MoSeTe [P63mc] by PBE+D3(BJ) => C13 15.72 GPa, C33 72.10 GPa, C44 26.91 GPa, Poisson's ratio (Voigt–Reuss–Hill average) 0.193